Computed values

According to GGA-PBEsol, CuNi$_2$Co [R3m, no. 160] has an a of 2.457 Å, a lattice constant c of 24.32 Å, a crystallographic density D$_x$ of 9.401 g/cm^3 and a mean nearest-neighbour (NN) spacing of 2.439 Å.
According to GGA-PBE, L10 AuNi (collinear AFM, moments changing sign from one (001) plane to the next) (remark: doubtful) has an a of 3.062 Å and a lattice constant c of 3.059 Å.
At the GGA-PBE level, Al$_3$Mo$_4$Sc$_2$C$_3$ [Cmcm, no. 63] (ε$_{biax}$ = +0.8% in the (001) plane) shows an a of 9.469 Å, a lattice constant b of 5.428 Å, a lattice constant c of 13.47 Å, a crystallographic density D$_x$ of 5.667 g/cm^3, a mean nearest-neighbour (NN) spacing of 2.278 Å and a d$_{min}$(Al–first shell) of 2.718 Å.
According to GGA-PBEsol, GeSiCSn [Pm] (-1.5% biaxial strain in the (010) plane) has an a of 6.600 Å, a lattice constant b of 3.308 Å, a lattice constant c of 6.661 Å, a crystallographic density D$_x$ of 5.418 g/cm^3, a mean nearest-neighbour (NN) spacing of 2.089 Å and a d$_{min}$(Si–first shell) of 1.834 Å.